Computed values

Crystal; Case; Functional; Remark; log10 of the W(110)/Si3N4 uptake rate ratio at 150 °C; log10 of the W(110)/Si3N4 uptake rate ratio at 250 °C; log10 of the W(110)/Si3N4 uptake rate ratio at 350 °C
bare W(110) against amorphous Si3N4 having 4.3 NH2 and 4.3 NH sites per nm²; initial uptake of bis(cyclopentadienyl)dihydridomolybdenum with no inhibitor, precursor partial pressure 10 Pa; transition-state theory on optB88-vdW//r²SCAN+rVV10 (no better than guessing on published processes); "r2SCAN+rVV10 missed its lab check on sticking probabilities; first steps on ideal surfaces, not a film's selectivity; one patch of a glass that a learned potential made; the slab has a lower form; this approach missed its lab check on selectivity; uptake on W(110) may be too high"; 18.5; 16.1; 14.3